compound; space group; case; theory; remark; result
Cs2PNO6; Pm; +2% biaxial strain in (100), no Poisson relaxation; GGA-PBEsol; -; "average distance from each atom to its closest neighbor 1.709 Å; shortest Cs nearest-neighbour distance 3.022 Å; largest Cs–ligand distance in the first coordination shell 3.719 Å"
Rb2TeBr6 (rubidium hexabromotellurate(IV)); Fm-3m; at the lattice parameters of Rb2TeCl6; PET-OMat-S (machine-learned potential); without LO-TO splitting; ω_max(Γ) 202 cm⁻¹
Hf3ZrSe8; C2/m; -2.4% isotropic strain within the (100) plane; PET-OMat-S+D3(BJ) (machine-learned potential); -; cell volume per atom 23.4 Å³/atom
Fe5Co4Pd; P4/m; -; DFT-LDA; -; magnetization M 2.05 Bohr magnetons per atom
HfTaC2; P2/m; +2.4% uniaxial strain along [100]; SevenNet-0 (machine-learned potential); -; cell volume per atom 11.9 Å³/atom
InAlAsSb; Pmm2; -; GGA-PBEsol; -; lowest zone-center optical phonon frequency (negative if imaginary) 53.65 cm⁻¹
SrSnSe3; P63/mmc; -; GGA-PBEsol; -; "D_calc 5.391 g/cm³; average distance from each atom to its closest neighbor 2.858 Å; lattice parameter along the a axis 6.949 Å; lattice constant c 6.529 Å; mean distance between the selenium site and the 2 closest atoms 2.703 Å"
ZrSSe; P3m1; -; optB88-vdW; -; "G_Hill 23.74 GPa; VRH Young's modulus 58.63 GPa; elastic stiffness coefficient c11 123.7 GPa; elastic stiffness coefficient c12 26.93 GPa; elastic stiffness coefficient c13 10.85 GPa"